| formula | space group | method | theoretical VBM–CBM gap [eV] |
|---|---|---|---|
| Br<sub>6</sub>CsCu<sub>2</sub>Li<sub>2</sub> | #2 | HSE06 | 0.32 |
| Bi<sub>3</sub>InSr<sub>3</sub> | #62 | r2SCAN+rVV10 | 0.00 |
| LiN<sub>6</sub>Na<sub>3</sub>Np<sub>2</sub> | #12 | HSE06 | 2.06 |
| CsRbAu2ZrTe4 | P2 | HSE06 | 1.82 |